Simulation summary

polar orthorhombic (Pca21) ZrO2 with Ca on 6.25% of the cation sites and W on 6.25% of the cation sites, stress-free, one quasi-random Zr28Ca2W2O64 cell, lowest unconstrained path found for polarization reversal in 32 formula units / DFT-r2SCAN (remark: not checked against measurements) / switching barrier: 7.7 meV per formula unit
Be/Si co-substituted wurtzite AlN with cation-site fractions of 4.17% Be and 4.17% Si, stress-free, one quasi-random Al44Be2Si2N48 cell, uniform polarization reversal through the layered hexagonal structure / DFT (LDA) (remark: not checked against measurements) / switching barrier: 205.7 meV per formula unit / energy of the reversed state relative to the start, with the dopants left in place: -0.8 meV per formula unit / spontaneous polarization (half the charge switched along c): 137.7 μC/cm²
wz-AlN containing Mg and Zr at overall cation-site fractions of 12.5% and 12.5%, with the dopants filling consecutive (0001) cation layers in turn, stress-free, Al36Mg6Zr6N48 cell, uniform polarization reversal through the layered hexagonal structure / r2SCAN+rVV10 (remark: not checked against measurements) / switching barrier: 176.2 meV per formula unit / energy of the reversed state relative to the start, with the dopants left in place: 0.0 meV per formula unit / spontaneous polarization (half the charge switched along c): 126.7 μC/cm²
polar Pca2₁ phase of ZrO<sub>2</sub> with 6.25 cat.% Sr and 12.5 cat.% Nb, stress-free, one quasi-random Zr26Nb4Sr2O64 cell, uniform polarization reversal with oxygen crossing the cation planes, through Pbcm / DFT-PBEsol (remark: not checked against measurements) / switching barrier: 116.0 meV per formula unit / energy of the reversed state relative to the start, with the dopants left in place: 2.2 meV per formula unit / spontaneous polarization (half the charge switched along c): 72.0 μC/cm²
polar orthorhombic (Pca21) Hf0.5Zr0.5O2 with Zn on 3.12% of the cation sites and compensating vacancies on 1.56% of the O sites, (111) film at +2% biaxial strain, one quasi-random Zr16Hf15ZnO63 cell, uniform polarization reversal through the tetragonal structure / r2SCAN+rVV10 (remark: not checked against measurements; the tetragonal structure is distorted) / switching barrier: 31.5 meV per formula unit / energy of the reversed state relative to the start, with the dopants left in place: 5.6 meV per formula unit / spontaneous polarization (half the charge switched along c): 43.6 μC/cm² / spontaneous polarization (normal to the film): 24.8 μC/cm²
wurtzite AlN with Ca on 16.7% of the cation sites and Hf on 16.7% of the cation sites, (0001) film at +3% biaxial strain, one quasi-random Al32Ca8Hf8N48 cell, uniform polarization reversal through the layered hexagonal structure / DFT-PBEsol (remark: not checked against measurements) / switching barrier: 115.7 meV per formula unit / energy of the reversed state relative to the start, with the dopants left in place: -17.0 meV per formula unit / spontaneous polarization (half the charge switched along c): 92.3 μC/cm²
polar Pca2₁ phase of ZrO<sub>2</sub> with 6.25 cat.% La and 6.25 cat.% Ta, (001) film at -2% biaxial strain, one quasi-random Zr28La2Ta2O64 cell, uniform polarization reversal through the tetragonal structure / r2SCAN+rVV10 (remark: not checked against measurements) / switching barrier: 29.5 meV per formula unit / energy of the reversed state relative to the start, with the dopants left in place: -7.1 meV per formula unit / spontaneous polarization (half the charge switched along c): 57.2 μC/cm²
polar Pca2₁ ZrO<sub>2</sub> containing La on 6.25% of cation sites together with compensating O-site vacancies on 1.56% of O sites, (111) film at +1% biaxial strain, one quasi-random Zr30La2O63 cell, lowest unconstrained path found for polarization reversal in 32 formula units / DFT-PBEsol (remark: not checked against measurements) / switching barrier: 35.1 meV per formula unit